Calculated properties

compound  space group  system  method  remark  result
Na1 P1 Zn1  P6_3/mmc  -  QSGW  -  calculated Eg^dir 2.513 eV
CaAg2  Imma  +3% biaxial strain in the (010) plane  DFT (LDA)  -  D(E) averaged from about 0.2 eV below to about 0.2 eV above EF 0.353 states/eV per atom; E(ε) − E(0) 16.25 meV/atom; average in-plane stress (tensile positive) 3.883 GPa
Cd1 Cl6 P1 Tl1  P312  -  GLLB-SC  -  calculated Eg^dir 4.211 eV
Hf3 Mg1 N1  Pm-3m  -  SevenNet-0 (machine-learned potential)  without LO-TO splitting  highest phonon wavenumber at q = 0 (without LO–TO splitting) 434 cm⁻¹
Ir1 Mo1 Pt1  I4mm  -  vdW-DF-cx  -  D(E) averaged from about 0.2 eV below to about 0.2 eV above EF 0.756 states/eV per atom; avg. Fermi velocity vF 5.019 10⁵ m/s
S4 Se2 Sn3  C2/m  uniaxial strain ε = -4.5% along [010]  r2SCAN+D3(BJ)  -  a 14.06 Å; lattice parameter b 3.549 Å; c-axis lattice parameter 8.877 Å; mass per unit volume 4.999 g/cm³; ⟨dNN⟩ 2.577 Å; distance from selenium to the closest atom in its first coordination shell 2.645 Å
K3RbSr4Bi4  I4mm  -  DFT-PBEsol  doubtful  direction-averaged optical dielectric constant 7.160; isotropically averaged refractive index n(λ → ∞) 2.676
Al2 Sr1  I4_1/amd  -  DFT-r2SCAN  -  D(E) averaged from about 0.2 eV below to about 0.2 eV above EF 0.595 states/eV per atom; direction-averaged ωp 3.949 eV; bare in-plane plasma frequency ωp,ab 4.345 eV; bare c-axis plasma frequency ωp,c 3.005 eV; ρ0λ averaged over transport directions 16.54 10⁻¹⁶ Ω m²; ρλ figure of merit for basal-plane transport 13.50 10⁻¹⁶ Ω m²
Pb3Zn2S5  R-3m  -  PET-OMAD-S (machine-learned potential)  -  incompressibility 69 GPa
Ru1 Ta1 V1 W1  F-43m  -  DFT (LDA)  -  incompressibility 281 GPa
Cd1 Ni4 Sc1  F-43m  uniaxial strain ε = +1% along [001]  DFT-PBEsol  without LO-TO splitting  highest phonon wavenumber at q = 0 (without LO–TO splitting) 352 cm⁻¹
Ge1 P1 V1  P4/nmm  cell parameters taken from TaGeP  N12  -  D(E) averaged from about 0.2 eV below to about 0.2 eV above EF 0.356 states/eV per atom